| Formula | Symmetry | System | Method | Remark | Result |
|---|---|---|---|---|---|
| In₃Al₃P₄As₂ | P3m1 | +3% biaxial strain in the (0001) plane, other dimensions held | AM05 | - | directionally averaged hole effective mass (harmonic mean) 0.203 m_0 |
| Tm₂PdPtBi₂ | P4̄m2 | on the lattice of Tm2PdPtSb2 | GGA-PBEsol | doubtful: the average over energy may be far from the value at the Fermi level itself, and can even change the other way | density of states within about 0.2 eV of the Fermi energy 3.236 states/eV per atom |
| ordered In₀.₅Sc₀.₅N | Pmc2₁ | - | r²SCAN | - | calculated direct gap E_g,dir 2.569 eV |
| Ti₂SiMoC₄ | P3m1 | - | GGA-PBEsol | - | density of states within about 0.2 eV of the Fermi energy 0.281 states/eV per atom; isotropic shear modulus μ (Hill approximation) 57.51 GPa; modulus of elasticity (Hill average) 157.2 GPa; elastic stiffness coefficient c11 299.1 GPa; elastic stiffness coefficient c12 142.9 GPa; elastic stiffness coefficient c13 138.1 GPa |
| BaB2PbO6 | R-3 | - | SevenNet-0 (machine-learned potential) | - | elastic stiffness coefficient c44 26.35 GPa; Poisson's ratio ν_H in the Hill approximation 0.324; speed of sound (longitudinal, polycrystalline) 4.600 km s⁻¹; polycrystalline shear wave velocity 2.348 km s⁻¹; Θ_D (elastic) 323.7 K |
| URuGa₅ | P4/mmm | +2.4% shear strain between [110] and [001] | HSE06 | not the ground state | density of states within about 0.2 eV of the Fermi energy 0.320 states/eV per atom; spin polarization near E_F -17.77 %; largest on-site spin moment 1.843 Bohr magnetons |
| Ti₂VAu | Ama2 | - | HSE06 | - | calculated electronic band gap 0.00 eV |
| MgPbS₂ | Pmc2₁ | - | vdW-DF3-opt1 | - | E_form -1.01 eV/atom |